Within DFT-r2SCAN, a threefold-coordinated As with a dangling bond, bonded to one As, one Ga and one In, near the interface of Al2O3 on the As-terminated In0.5Ga0.5As(001) surface (1.4 Å into the In0.5Ga0.5As from interface 2, the lower As-terminated (001) face of In0.5Ga0.5As against Al2O3, total charge 0, reaction: As-H → H in one of that atom's back bonds) (remark: one path at one site in one model; the bonds that change differ from those named; the reactants have a lower arrangement; not checked against measurements) is found to have a forward barrier height of 0.55 eV and a total-energy change from initial to final state of -0.80 eV.
a normally bonded Si-Si pair near the interface between SiO2 and the (001) face of Si0.75Ge0.25 constrained to the Si in-plane lattice parameter (1.6 Å into the Si0.75Ge0.25 from interface 1, total charge 0, reaction: Si-Si + H2S → Si-SH + H-Si) was studied in DFT-r2SCAN (remark: one path at one site in one model; an end point may not be fully relaxed; more than one step, with one saddle converged; the reactants have a lower arrangement; not checked against measurements), where its forward barrier height equals 2.03 eV.